Simulation summary

According to CCSD(T) with measured sublimation enthalpies, the reaction Ir(MeCp)(cod)(g) + 9/2 chd(g) → Ir(s) + 9/2 C6H6(g) + 7 C2H4(g) (chd: 1,3-cyclohexadiene, cod: 1,5-cyclooctadiene) has a ΔH(298 K) of reaction of 1.09 eV.

According to RPBE on rescaled rev-vdW-DF2 geometries, Pt in place of one Mo atom 4.6 Å below the Mo/Si-terminated tetragonal MoSi2(110) surface (remark: the same calculation in rev-vdW-DF2 missed its lab check on pure metals) has an energy to replace one molybdenum atom with platinum using the elemental solids as reservoirs of 1.85 eV.

At the HSE06-D3(BJ)//r2SCAN+rVV10 level, the reaction O-H* + Hf(OiPr)4 → O-Hf(OiPr)3* + iPrOH (first ligand exchange) on hydroxylated monoclinic HfO2(-111) surface with terminal and bridging OH densities of 2.3 and 2.3 nm⁻², respectively (surface supercell of 1.31 nm²) (remark: r2SCAN+rVV10 missed its lab check on barriers) shows an activation energy with respect to the adsorbed reactant of 0.64 eV, an ETS relative to separated reactants of -3.55 eV, a reverse barrier height with respect to the products in their adsorbed state of 0.06 eV and an energetic span δE, max(Ej − Ei) with state j after state i, desorption included of 0.84 eV.

According to r2SCAN + defect scattering theory, substitutional F on the Si site in cubic RuSi (ruthenium monosilicide) in Pm-3m (remark: not checked against measurements; may not be converged with the cell's size) has a residual resistivity increase per at.% of defects, dilute limit of 15.9 μΩ cm per at.%.

According to GGA-PBEsol, anatase TiO2 with 2 Al for Ti and 1 O vacancy in 12 formula units (one quasi-random cell, stress-free, space group P1, the ideal anatase cell's axes a ≤ b) (remark: the same calculation in r2SCAN+rVV10 missed its lab check) has a soft-mode wavenumber along a of 273 cm⁻¹, a soft-mode frequency (E ∥ b) of 116 cm⁻¹, an ω_soft (E ∥ c) of 362 cm⁻¹, a soft-mode share of the a-axis lattice permittivity of 0.12, a relative contribution of the soft mode to the lattice dielectric constant along b of 0.23 and a c-axis soft-mode contribution normalized to the c-axis ionic dielectric constant of 0.10.

According to ωB97X-D3(BJ), gaseous MnCl(CO)3⁺ (sextet, cation of: tricarbonylchloromanganese) has a ZPE of 0.606 eV, a min. harmonic vib. freq. of 33 cm⁻¹ and a highest normal-mode frequency (harmonic) of 2345 cm⁻¹.

At the DFT-LDA level, Pca2₁ Hf0.5Zr0.5O2 with 18.8% Ge on the cation sites (unstressed, one Hf13Zr13Ge6O64 special quasi-random structure, single-domain, long axis labelled 1, positive 3 along the polarization relative to the fluorite parent phase) (remark: not checked against measurements) shows a second-order elastic constant C44 of 70 GPa, a second-order elastic constant C55 of 39 GPa and a second-order elastic constant C66 of 90 GPa.

According to ωB97M-V//r2SCAN+rVV10, the reaction Al* + 3 F* + CO(g) → Al vacancy + AlF3(CO)(g) at a top Al atom (originally bonded to 5 F) on 5-fold site of α-AlF3(01-12) (cell area 1.92 nm²) (remark: not checked against measurements) has an overall reaction energy, normalized per atom removed of 4.84 eV.

At the ωB97M-V//ωB97X-D3(BJ) level, AlHBr2⁺ → H⁺ + AlBr2 in the gas phase (remark: not checked against measurements) shows a reaction energy for dissociation at 0 K of 6.68 eV.

At the HSE06-D3(BJ)//r2SCAN+rVV10 level, the reaction Mg(NH3)2* + 2 Cl* → Mg vacancy + MgCl2(NH3)2(g) at a top Mg atom (originally bonded to 5 Cl) on MgCl2 (10-14) surface (cell area 1.56 nm²) (remark: not checked against measurements; a state may be metastable) shows an E_des of the etch product of 2.94 eV.

At the harmonic transition-state theory on optB88-vdW//rev-vdW-DF2 level, the fragmentation of adsorbed SiH2Cl2 into adsorbed SiHCl2 and one hydrogen adatom on the Si-terminated (111) face of C54 TiSi2 precovered with bromine at an areal density of 8.8 atoms/nm² (A = 1.36 nm²) (remark: the same calculation in rev-vdW-DF2 missed its lab check on clean surfaces' barriers; the surface itself rearranges; the layer rearranges into a lower form than its reference; the layer has a lower arrangement that the search missed; counts from the reactant's rearranged layer; the top may be too high, as its layer is in a higher form than the reactant's; the search may have missed a lower arrangement of the layer; may include a further rebuilding of the surface; the layer is metastable) shows a log10(k1/s⁻¹), forward step, T = 200 °C of -8.0, a log10(k1/s⁻¹), forward step, T = 300 °C of -4.5 and a log10(k1/s⁻¹), forward step, T = 400 °C of -2.1.

According to r2SCAN+rVV10, a C atom (bonded to 3 H and C; one of 3 alike) of intact adsorbed AlEt3 on trimethylsilylated α-cristobalite SiO2(101) (2.4 OSiMe3/nm², 2.4 OH/nm²) (adsorbed at an areal density of 0.61/nm²) (remark: one of several forms of this termination) has a shortest C-H bond distance of 1.09 Å, a distance from C to its farthest bonded H neighbor of 1.10 Å, a length of the C–C bond of 1.53 Å and a height along the surface normal, measured from the adsorbate-free slab's topmost heavy atom of 0.9 Å.

According to HSE06 on r2SCAN+rVV10 geometries, a free-standing wurtzite (P6_3mc) AlN(0001) slab with 4 cation layers ((2×2) surface cell of 33 Å², F⁻ added to the positive face and H⁺ to the negative face, 3 of each) (remark: not checked against measurements; rough, as the bare film leaves this phase) has a HF adsorption energy per pair of charges placed on the faces, relative to the clean slab (negative if exothermic) of -3.120 eV.

According to DD-PBE0, substitutional N on the O site in amorphous In-Zn-O (In:Zn = 5:1) (in place of an O atom that had two Zn neighbors at 1.87 and 1.91 Å and one In neighbor at 2.03 Å) (remark: a learned potential made the glass; not checked against measurements, and a related check on crystals missed; a single hole may be bound too weakly; one site in one model) has an effective two-electron correlation energy (U_eff) of 0.20 eV.

According to scalar-relativistic ωB97M-V, an isolated neutral Li–Sr atom pair (lowest potential curve found, separated-atom asymptote set to zero) (remark: not checked against measurements) has an interaction energy at a separation of 0.8 Å of 75.90 eV, an interaction energy at a separation of 0.9 Å of 52.37 eV, an interaction energy at a separation of 1 Å of 36.52 eV, an interaction energy at a separation of 1.1 Å of 25.60 eV, an interaction energy at a separation of 1.2 Å of 18.10 eV and an interaction energy at a separation of 1.3 Å of 12.99 eV.

At the ωB97M-V/SMD//B3LYP-D4 with no outer waters level, Ti(OH)4(H2O)2 + C3H6O3 = Ti(C3H4O3)(OH)2(H2O)2 + 2 H2O (aqueous) (ligand, in any protonation state: L-lactate) (remark: not checked against measurements, and ωB97M-V/SMD's mean absolute error on binding constants is 8.1 log units) shows a decimal logarithm of the equilibrium constant K at 25 °C of 8.9 and a standard Gibbs free energy of reaction at 25 °C of -50.8 kJ/mol.

At the PBEsol + Boltzmann transport with a constant mean free path level, tetragonal SrNi2Sb2 in I4/mmm (r2SCAN lattice parameters and atomic positions) (remark: not checked against measurements) shows an orbital MR (B ⊥ I, Bλ = 100 T nm, three-axis average) of 0.75 %, an orbital MR (B ⊥ I, Bλ = 1000 T nm, three-axis average) of 25 %, a longitudinal orbital magnetoresistance Δρ/ρ at Bℓ = 100 T nm, averaged over three axes of 0.17 % and a longitudinal orbital magnetoresistance Δρ/ρ at Bℓ = 1000 T nm, averaged over three axes of 6.3 %.

At the r2SCAN meta-GGA level, tetragonal BaRh2P2 in I4/mmm (r2SCAN lattice parameters and atomic positions) shows a product of bulk resistivity and electron mean free path for current along a, with constant mean free path of 12.1 ×10⁻¹⁶ Ω m², a ρ₀λ product along c (constant mean free path approximation) of 18.4 ×10⁻¹⁶ Ω m² and a resistivity times electron mean free path (same λ for all states, from the directional mean of the conductivity) of 13.6 ×10⁻¹⁶ Ω m².

At the B2GP-PLYP-D3(BJ)//ωB97X-D3(BJ) level, the gas-phase dissociative ionization e⁻ + AuMe(PMe3) → AuMe⁺ + PMe3 + 2 e⁻ (remark: not checked against measurements) shows a thermodynamic threshold energy at 0 K of 11.57 eV.

According to transition-state theory on optB88-vdW//r2SCAN+rVV10, the reaction [C8H10N]* + Ru(EtCp)2 → EtCp* + [C8H10N]Ru(EtCp)* (Ru(EtCp)2 = bis(ethylcyclopentadienyl)ruthenium) at a full inhibitor layer of N,N-dimethylaniline (bound by PhNMe2 → C8H10N* + ½ H2; 1.9 per nm²) on clean Ru(0001) (10 Pa gas pressure, 1.57 nm² cell) (remark: not checked against measurements; a structure isn't fully relaxed; from a constrained structure, not a true saddle; with estimated vibrations) has a decadic logarithm of the rate coefficient in s⁻¹ for reaction out of the adsorbed state at 250 °C of -48.7.

At the r2SCAN + a Boltzmann size-effect model level, orthorhombic Ru2Si in Pnma ((111) surface orientation, [1-10] transport direction, no grain boundaries, purely diffuse surface scattering) (remark: not checked against measurements; its bulk resistivity comes from a calculation that missed its lab check) shows a resistivity at 295 K for a film thickness of 5 nm of 59.1 uOhm cm, a resistivity at 295 K for a film thickness of 10 nm of 52.5 uOhm cm and a resistivity at 295 K for a film thickness of 20 nm of 49.0 uOhm cm.

At the r2SCAN+rVV10 level, a Si dangling bond (backed by three Si) near the interface of HfO2 on Si(001) (0.7 Å into the Si from interface 2, the lower (001) face of Si against HfO2, total charge 0, reaction: Si• + HCl → Si-Cl + H) (remark: one path at one site in one model; the released atom ends up bonded, not free; not checked against measurements) shows a forward reaction barrier of 0.04 eV.

At the PBE0-D3(BJ) level, the gas-phase reaction InH2(NHtBu) → InH2(NH2) + Me2C=CH2 (remark: not checked against measurements) shows a ΔH(298 K) of reaction of 67.1 kJ/mol and a reaction entropy change at 298 K, 1 bar of 178 J/(mol K).

At the HSE06//r2SCAN+rVV10 level, the reaction HF(g) → HF(surface, split or whole) on fluorinated wurtzite ZnO(0001) (5.6 bridging F/nm²) after adsorption of 3.7 HF/nm² (cell area 1.08 nm²) (remark: not checked against measurements; a rebuilt layer, which a real surface needn't reach; the polar slab has an unscreened field) shows an average ΔE of reaction over the coverage range from zero to the present coverage of -1.31 eV and a mean reaction energy between 1.9 nm⁻² and this coverage of -1.20 eV.